Simulation summary

- O-covered Mo(110) (0.50 ML, threefold sites, 2×1), C atom (bonded to 3 H and C; one of 2 alike) of intact adsorbed acetone, surface coverage 0.89 nm⁻²: RPBE ΔSCF on r2SCAN+rVV10 geometries C 1s core-electron binding energy (CEBE) from EF on a scale anchored to one measured line 285.33 eV
- clean (110)-oriented NiAl surface, C atom (bonded to 2 Ni and 3 Al of the surface) of reacted CF (split into C (on Al and Ni) and F (on Al)), surface coverage 1.08 nm⁻²: RPBE ΔSCF on r2SCAN+rVV10 geometries (remark: its lab check passed, but had no case like this; other products may be lower) C 1s core-electron binding energy (CEBE) from EF on a scale anchored to one measured line 282.58 eV
- SiO2(101) (α-cristobalite, single SiOH: 4.9 nm⁻²), C atom (in C3H7Cl2HfO; bonded to H, O and 2 C) of the adsorbed product of the step O-HfCl3* + iPrOH → O-HfCl2(OiPr)* + HCl (earlier: HfCl4 binds at O-H and loses Cl as HCl), surface coverage 0.61 nm⁻²: HSE06 ΔSCF on r2SCAN+rVV10 geometries (remark: its lab check passed, but had no case like this; the product may have lower forms) binding energy Eb of the carbon 1s level with respect to the vacuum level of the surface without adsorbates (calibrated to one measured line) 292.00 eV
- gaseous (2,4-dimethylpentadienyl)(ethylcyclopentadienyl)ruthenium (Ru(EtCp)(dmpd)), C atom (bonded to 3 C and Ru; C-C 1.43 to 1.50 Å, C-Ru 2.15 Å; one of 2 alike), one molecule in free space: PBEsol ΔSCF on r2SCAN+rVV10 geometries (remark: its lab check passed, but lacked some of these elements) C 1s ionization potential (IP, relative to vacuum, aligned to one experimental line) 290.35 eV, C 1s core-level shift with respect to C bound to 4 H atoms in gaseous CH4 -0.49 eV
- clean (100)-oriented TiN surface, C atom (bonded to H and 2 C; one of 3 alike) of intact adsorbed Pt(MeCp)Me3, surface coverage 0.86 nm⁻²: r2SCAN ΔSCF on r2SCAN+rVV10 geometries (remark: its lab check passed, but had no case like this; partly dissociated, with a bond stretched by over 18%) C 1s core-electron binding energy (CEBE) from EF on a scale anchored to one measured line 284.51 eV
- Ru(0001), with a quarter layer of O in hcp hollows (2×2), C atom (bonded to 3 H and C) of intact adsorbed butanal, coverage 0.99 per nm²: r2SCAN ΔSCF on r2SCAN+rVV10 geometries (remark: its lab check passed, but had no case like this) C 1s core-electron binding energy (CEBE) from EF on a scale anchored to one measured line 284.53 eV
- gaseous bis(trimethylsilyl)selenium (Se(SiMe3)2), C atom (bonded to 3 H and Si; one of 6 alike), one molecule in free space: RPBE ΔSCF on r2SCAN+rVV10 geometries (remark: its lab check passed, but lacked some of these elements) C 1s ionization potential (IP, relative to vacuum, aligned to one experimental line) 289.69 eV, C 1s core-level shift with respect to C bound to 4 H atoms in gaseous CH4 -1.15 eV
- pristine rhodium (111) substrate, C atom (bonded to O and 2 C, and to Rh of the surface; C-O 1.37 Å, C-C 1.47 to 1.52 Å, C-surface Rh 2.12 Å) of intact adsorbed hexafluoroacetylacetone (enol), surface coverage 1.01 nm⁻²: r2SCAN ΔSCF on r2SCAN+rVV10 geometries (remark: its lab check passed, but had no case like this) C 1s core-electron binding energy (CEBE) from EF on a scale anchored to one measured line 285.34 eV
- bare CoSi2(111), ending in a Si-Co-Si trilayer, C atom (in C5O5W; bonded to O and W; one of 5 alike) of reacted W(CO)6 (split into C5O5W (on Co and Si) and CO (on Co)), coverage 0.91 per nm²: r2SCAN ΔSCF on r2SCAN+rVV10 geometries (remark: its lab check passed, but had no case like this; other products may be lower) C 1s core-electron binding energy (CEBE) from EF on a scale anchored to one measured line 286.02 eV
- clean (110)-oriented RuAl surface, C atom (bonded to 3 H and C; 3.3 Å above the adsorbate-free surface's top heavy atom; one of 3 alike) of intact adsorbed Si(OEt)4, surface coverage 1.00 nm⁻²: RPBE ΔSCF on r2SCAN+rVV10 geometries (remark: its lab check passed, but had no case like this; at best metastable, as a reacted form is lower) C 1s core-electron binding energy (CEBE) from EF on a scale anchored to one measured line 284.80 eV
- unpassivated silicon (100) in the p(2×2) tilted-dimer structure, C atom (in C6H16NSi; bonded to H, 2 C and N; one of 2 alike) of reacted SiH3(NiPr2) (split into C6H16NSi (on Si) and H (on Si)), surface coverage 0.85 nm⁻²: r2SCAN ΔSCF on r2SCAN+rVV10 geometries (remark: its lab check passed, but had no case like this; other products may be lower) binding energy Eb of the carbon 1s level with respect to the vacuum level of the surface without adsorbates (calibrated to one measured line) 291.34 eV
- gaseous N,N'-diisopropyl-N'',N''-dimethylguanidine (Hguan), C atom (bonded to H, N and 2 C; C-N 1.47 Å, C-C 1.52 to 1.53 Å), one molecule in free space: HSE06 ΔSCF on r2SCAN+rVV10 geometries C 1s ionization potential (IP, relative to vacuum, aligned to one experimental line) 291.53 eV, C 1s core-level shift with respect to C bound to 4 H atoms in gaseous CH4 0.69 eV
- clean α-Al2O3(0001), C atom (bonded to 2 H, N and C; one of 4 alike) of intact adsorbed Hf(NEtMe)4, surface coverage 0.73 nm⁻²: PBEsol ΔSCF on r2SCAN+rVV10 geometries (remark: its lab check passed, but had no case like this) binding energy Eb of the carbon 1s level with respect to the vacuum level of the surface without adsorbates (calibrated to one measured line) 290.52 eV
- hydroxylated monoclinic HfO2(-111) surface (2.3 terminal OH/nm², 2.3 bridging OH/nm²), C atom (bonded to 3 H and C; one of 2 alike) of intact adsorbed acetylacetone (enol), surface coverage 0.76 nm⁻²: r2SCAN ΔSCF on r2SCAN+rVV10 geometries (remark: its lab check passed, but had no case like this; at best metastable, as a reacted form is lower; a bond of the surface opens) binding energy Eb of the carbon 1s level with respect to the vacuum level of the surface without adsorbates (calibrated to one measured line) 289.65 eV
- clean Si0.5Ge0.5(100)-p(2×2) with buckled dimers, C atom (bonded to 3 F and C; one of 2 alike) of intact adsorbed hexafluoroacetylacetone (enol), surface coverage 0.82 nm⁻²: PBEsol ΔSCF on r2SCAN+rVV10 geometries (remark: its lab check passed, but had no case like this; one random arrangement of the alloy; less sure, as electrons probably drifted into a level that the hole pulls down) binding energy Eb of the carbon 1s level with respect to the vacuum level of the surface without adsorbates (calibrated to one measured line) 296.56 eV
- bare cubic TaN(100), distorted, C atom (in C3H10NSi; bonded to 3 H and Si; one of 2 alike) of reacted SiMe3(NHSiMe3) (split into C3H10NSi (on Ta) and C3H9Si (on Ta)), coverage 0.65 per nm²: PBEsol ΔSCF on r2SCAN+rVV10 geometries (remark: its lab check passed, but had no case like this; the thin slab distorts; the surface is metastable, as it has a lower form; the slab is probably too thin, so it may be 0.4 eV off; other products may be lower; the hole is probably overscreened in this small cell; a charge-transfer final state, so the main line may lie higher) C 1s core-electron binding energy (CEBE) from EF on a scale anchored to one measured line 285.12 eV
- clean (10-10)-oriented AlN surface, C atom (in C3H7O; bonded to 3 H and C; C-C 1.52 Å) of reacted iPrOH (split into C3H7O (on Al) and H (on N)), surface coverage 1.08 nm⁻²: r2SCAN ΔSCF on r2SCAN+rVV10 geometries (remark: its lab check passed, but had no case like this; other products may be lower) binding energy Eb of the carbon 1s level with respect to the vacuum level of the surface without adsorbates (calibrated to one measured line) 289.50 eV
- pristine tungsten (110) substrate, C atom (bonded to H and 2 C, and to 2 W of the surface; one of 2 alike) of intact adsorbed aniline, surface coverage 0.88 nm⁻²: PBEsol ΔSCF on r2SCAN+rVV10 geometries (remark: its lab check passed, but had no case like this) C 1s core-electron binding energy (CEBE) from EF on a scale anchored to one measured line 284.69 eV
- bare MgO(100), C atom (bonded to 2 H, O and C) of intact adsorbed EtOH, coverage 0.71 per nm²: r2SCAN ΔSCF on r2SCAN+rVV10 geometries binding energy Eb of the carbon 1s level with respect to the vacuum level of the surface without adsorbates (calibrated to one measured line) 291.34 eV
- pristine copper (111) substrate, C atom (bonded to H and 2 C, and to Cu of the surface; one of 2 alike) of intact adsorbed benzaldehyde, surface coverage 1.14 nm⁻²: PBEsol ΔSCF on r2SCAN+rVV10 geometries (remark: its lab check passed, but had no case like this) C 1s core-electron binding energy (CEBE) from EF on a scale anchored to one measured line 284.50 eV
- InGaZnO4 (amorphous, 6.9 surface OH per nm²), C atom (in CH3Al; bonded to 3 H and Al) of the adsorbed product of the step O-H* + O-AlMe2* → (O)2AlMe* + CH4 (earlier: AlMe3 monomer binds at O-H and loses Me as CH4), surface coverage 0.86 nm⁻²: r2SCAN ΔSCF on r2SCAN+rVV10 geometries (remark: its lab check passed, but had no case like this; one small patch, and a learned potential made the glass; the surface is metastable, as it has a lower form; the product may have lower forms) binding energy Eb of the carbon 1s level with respect to the vacuum level of the surface without adsorbates (calibrated to one measured line) 287.87 eV
- clean NiSi(010) slab (Miller indices referred to the Pnma cell with b shortest), C atom (bonded to 2 C and O, and to Si of the surface) of intact adsorbed acetylacetone (enol), surface coverage 0.89 nm⁻²: RPBE ΔSCF on r2SCAN+rVV10 geometries (remark: its lab check passed, but had no case like this; the thin slab distorts; the surface is metastable, as it has a lower form) C 1s core-electron binding energy (CEBE) from EF on a scale anchored to one measured line 286.03 eV
- gaseous 3-hexyne, C atom (bonded to 2 C; one of 2 alike), one molecule in free space: PBEsol ΔSCF on r2SCAN+rVV10 geometries C 1s ionization potential (IP, relative to vacuum, aligned to one experimental line) 289.93 eV, C 1s core-level shift with respect to C bound to 4 H atoms in gaseous CH4 -0.91 eV
- clean (10-10)-oriented GaN surface, C atom (in CH3; bonded to 3 H, and to Ga of the surface) of reacted SiMe3(NMe2) (split into C4H12NSi (on Ga and N) and CH3 (on Ga)), surface coverage 1.01 nm⁻²: PBEsol ΔSCF on r2SCAN+rVV10 geometries (remark: its lab check passed, but had no case like this; other products may be lower) binding energy Eb of the carbon 1s level with respect to the vacuum level of the surface without adsorbates (calibrated to one measured line) 288.70 eV